Computed values

Task: estimate the rVV10 result for Pt₂WSSe₅ (P3m1) (remark: without LO-TO splitting).
Answer: highest-frequency Γ mode without LO–TO splitting 304 1/cm

Q: What does GGA-PBEsol give for CdLa₂VO₆ (cadmium lanthanum vanadium oxide) (R-3)?
A: The bulk modulus is 141 GPa.

Task: estimate the GGA-PBEsol result for BaSnN₂ (barium tin nitride) (I-42d).
Answer: volume 18 Å^3/atom

Q: What does MACE-MPA-0 (machine-learned potential) give for Sr₂FeAuO₆ (strontium iron gold oxide) (R-3) (remark: not the ground state)?
A: The modulus of rigidity (Hill average) is 30.84 GPa, the Young's modulus (Voigt–Reuss–Hill average) is 85.66 GPa, the elastic stiffness coefficient c11 is 187.2 GPa, the elastic stiffness coefficient c12 is 126.4 GPa, the elastic stiffness coefficient c13 is 83.90 GPa and the elastic stiffness coefficient c33 is 195.8 GPa.

Q: What does GGA-PBEsol give for MoCs₂OBr₅ (I4mm) (biaxially strained by +3% in the (001) plane, cell otherwise fixed)?
A: The largest atomic spin magnetic moment is 0.438 Bohr magnetons, the strain energy Es is 3.682 meV atom⁻¹ and the average in-plane stress (σxx + σyy)/2 (tensile > 0) is 0.541 GPa.

Q: What does HISS give for CuAgIn (Cc)?
A: The density of electronic states g(E) within roughly 0.4 eV on either side of the Fermi level is 0.163 states/eV per atom and the highest phonon frequency at q = 0 for the cell used in the calculation is 204.5 1/cm.

Task: estimate the r²SCAN result for Al₆N₅As (P31m).
Answer: conduction-band effective mass 0.28 mₑ

Q: What does r²SCAN give for KCoO₂ (potassium cobalt oxide) (P4/nmm) (remark: not the ground state; without LO-TO splitting)?
A: The highest-frequency Γ mode without LO–TO splitting is 780 1/cm.

Q: What does r²SCAN give for Mg4SnTe5 (I4/mmm)?
A: The formation energy per atom is -0.8 eV per atom.

Task: estimate the HSE result for intermetallic Rh₁₀SnPb (C2/m) (-1% [100] uniaxial strain).
Answer: density of electronic states g(E) within roughly 0.4 eV on either side of the Fermi level 0.774 states/eV per atom, strain energy Es 0.902 meV atom⁻¹ and stress along the uniaxial loading direction (positive for tension) -1.964 GPa

Q: What does r²SCAN give for In₂BaTeSe₃ (C2) (-2% (100) biaxial strain)?
A: The volume is 33 Å^3/atom.

Q: What does HSEsol give for AlCu₂BSe₄ (I-4) (+3% [001] uniaxial strain)?
A: The volume is 19 Å^3/atom.

Q: What does SCAN+rVV10 give for LiAlSe2 (P-3m1)?
A: The directionally averaged hole effective mass (harmonic mean) is 0.487 mₑ.

Task: estimate the r²SCAN result for intermetallic Ti₆Nb₄CoPd (I4/mmm).
Answer: volume 16 Å^3/atom

Task: estimate the r²SCAN result for K₂CaZn₂Te₄ (potassium calcium zinc telluride) (C2/m).
Answer: ε(0) 11

Q: What does HISS+SOC give for CsRbOsO₄ (cesium rubidium osmium oxide) (I-4)?
A: The elastic stiffness coefficient c33 is 18.37 GPa, the elastic stiffness coefficient c44 is 2.05 GPa, the Hill-averaged Poisson ratio is 0.396, the polycrystalline longitudinal elastic wave velocity vl is 2.205 km s⁻¹, the transverse elastic wave velocity in the polycrystal is 0.917 km s⁻¹ and the ΘD (elastic) is 102.5 K.